Task: estimate the r²SCAN result for a (0001)-oriented Zr₁₀Sc₉N₂₀ surface (space group R3̄m).
Answer: E_surf 0.16 J/m^2

Task: estimate the r2SCAN+rVV10 result for a (001)-oriented UCs₂O₄ surface (space group I4/mmm).
Answer: E_surf 0.21 J/m^2

Task: estimate the r²SCAN result for the (1-10) surface of Zn9In(CN2)10 (space group P1).
Answer: E_surf 0.38 J/m^2

Q: What does r²SCAN give for a (011̄2)-oriented Mo₅TaHTe₆I₂ surface (space group P3₁)?
A: The E_surf is 0.32 J/m^2.

Task: estimate the r²SCAN result for the (001) surface of TiTa3Pt8 (space group Amm2).
Answer: E_surf 1.92 J/m^2

Task: estimate the r2SCAN+rVV10 result for the (10-1) surface of (CO2)(TeF6) (space group P-1).
Answer: E_surf 0.10 J/m^2

Q: What does r²SCAN give for a (0001)-oriented Ag₃TmCl₆ surface (space group R3̄) (another cut) (remark: may be polar)?
A: The E_surf is 0.24 J/m^2.

Task: estimate the r2SCAN+rVV10 result for a (010)-oriented MgLi₂Cl₄ surface (space group Cmmm).
Answer: E_surf 0.32 J/m^2